r2SCAN meta-GGA run on orthorhombic Ag3 Ca2 Zn1 (No. 69) finished: Drude plasma energy ħΩ_p = 5.52 eV, r.m.s. Fermi speed = 7.42 ×10⁵ m/s, bulk resistivity × electron mean free path = 12.8 ×10⁻¹⁶ Ω m², minimum plasma energy ħω_p = 5.00 eV, maximum plasma frequency = 5.91 eV, figure of merit ρλ along the optimal transport axis = 11.1 ×10⁻¹⁶ Ω m²
r2SCAN meta-GGA run on Ca2PdGe3 (P6/mmm) finished: imaginary part of the dielectric constant due to interband transitions at 3 eV = 14, imaginary part of the dielectric constant due to interband transitions at 5 eV = 7.2
r²SCAN+rVV10 shifted to the HSE06 gap run on triclinic C16H16ClNO2S (No. 2) finished: refractive index n (λ → ∞) = 1.82, high-frequency dielectric constant ε∞ = 3.30, refractive index at 589 nm = 1.88, optical anisotropy Δn in the long-wavelength limit = 0.328, birefringence (λ = 589 nm) = 0.406, Abbe no. = 16
r²SCAN+rVV10 run on orthorhombic C4H11Br2N (No. 62) finished: electron band mass = 2.50 m0
r2SCAN meta-GGA run on Ca2MgAu4Si3 (P-4m2) finished: Drude plasma energy ħΩ_p = 5.18 eV, r.m.s. Fermi speed = 7.17 ×10⁵ m/s, bulk resistivity × electron mean free path = 14.1 ×10⁻¹⁶ Ω m², minimum plasma energy ħω_p = 5.03 eV, maximum plasma frequency = 5.46 eV, figure of merit ρλ along the optimal transport axis = 14.0 ×10⁻¹⁶ Ω m²
r²SCAN+rVV10 shifted to the HSE06 gap run on triclinic C14H28CoN2O16P4 (No. 2) finished: direct absorption onset at α = 1 μm⁻¹ = 7.37 eV, calculated optical absorption onset relative to Eg = 2.38 eV, direct absorption onset at α = 10 μm⁻¹ = 7.57 eV, optical absorption coefficient for vertical transitions at a wavelength of 589 nm = 0.00 per μm, ideal solar cell efficiency for a 0.5 μm thick absorber with direct absorption only = 0.0 %
r2SCAN meta-GGA run on tetragonal Ir3 Rh1 Sc4 (No. 139) finished: electronic DOS at the Fermi energy = 0.24 per eV per atom
r2SCAN meta-GGA run on Sr2RuGa3 (P63/mmc) finished: stiffness coefficient c11 = 80.8 GPa, stiffness coefficient c12 = 23.2 GPa, stiffness coefficient c13 = 43.9 GPa, stiffness coefficient c33 = 160 GPa, stiffness coefficient c44 = 46.6 GPa